C14H26AuF6N10Ni2O4P (P-1, no. 2)
functional: r²SCAN+rVV10
Au-site V_zz: 53.4 ×10²¹ V/m²
η of the EFG at Au: 0.06

bismuth copper selenium oxide (P4/nmm, no. 129), geometry: r2SCAN
functional: G0W0@r²SCAN
calculated min. direct gap: 1.13 eV

LiRb5O2Te (P4/mmm, no. 123), Te-on-O antisite, at the allowed chemical potentials that minimize its formation energy
functional: r²SCAN+rVV10 with HSE06 band edges
E_form at the VBM (q = +1): 1.66 eV
E_form at the VBM (q = 0): 2.17 eV

BaLaIr (P-3m1)
functional: r²SCAN+rVV10
La-site V_zz: -2.00 ×10²¹ V/m²

intermetallic Sm7Rh3 (P6_3mc, no. 186)
functional: DFT-r2SCAN
percent spin polarization at the Fermi level excluding 4f moments: 11

Cu2GaAlO4 (P-3m1)
functional: r²SCAN with spin–orbit coupling
thermopower S (undoped, a direction, 900 K): -311 μV K⁻¹
Seebeck coefficient S_c of the undoped material at 900 K: -858 μV K⁻¹

barium platinum boride BaPt6B2 (P6/mmm, no. 191)
functional: DFT-r2SCAN
Pt-site V_zz: 18.8 ×10²¹ V/m²
η of the EFG at Pt: 0.37

Ba2NiZn2 (R-3m)
functional: DFT-r2SCAN
density of states at the Fermi level: 0.69 per eV per atom

LaAgAu4 (F-43m), 197Au Mössbauer spectrum
functional: DFT-r2SCAN
nuclear quadrupole splitting of Au: -2.37 mm/s
Au-site V_zz: -22.3 ×10²¹ V/m²
η of the EFG at Au: 0.00

sodium ethanedioate (P2_1/c, no. 14), evaluated at temperature T = 300 K
functional: DFT-r2SCAN
ω at 50% κ_ph accumulation (100 nm grains): 78 cm⁻¹

intermetallic Sr3Cu4Au2 (C2/m, no. 12)
functional: DFT-r2SCAN
Au-site V_zz: 23.6 ×10²¹ V/m²
η of the EFG at Au: 0.13
abs(C_Q) for Au: 312 MHz
position of the highest-frequency peak in the gold NQR spectrum: 157 MHz

NaAu4Ga2 (P21/c)
functional: DFT-r2SCAN
hyperbolic spectral bandwidth Δ(ħω): 0.00 eV

film of SiO2(001) [P4_32_12] on rock-salt LuN(100)
functional: r²SCAN+rVV10
separation work: 1.50 J/m2

MgCu2 (Fd-3m)
functional: rev-vdW-DF2
longitudinal sound speed: 4.96 km/s
transverse sound velocity: 2.53 km/s
T_D: 346 K
experiment: Debye temperature = 336 K (C15, from elastic constants)

eveite (Mn2AsO5H), evaluated at temperature T = 300 K
functional: r²SCAN+U
a-axis κ_ph within one 100 nm crystallite: 1.5 W/mK
lattice contribution to the thermal conductivity along c within one grain of size 100 nm: 1.9 W/mK

21H-carborundum (P3m1, no. 156), holes
functional: r²SCAN with spin–orbit coupling
thermoelectric power (TEP) at 300 K with doping of 1e+18 per cubic centimetre: 591 μV K⁻¹
thermoelectric power (TEP) at 300 K with doping of 1e+19 per cubic centimetre: 395 μV K⁻¹
thermoelectric power (TEP) at 300 K with doping of 1e+20 per cubic centimetre: 213 μV K⁻¹
thermoelectric power (TEP) at 300 K with doping of 1e+21 per cubic centimetre: 79 μV K⁻¹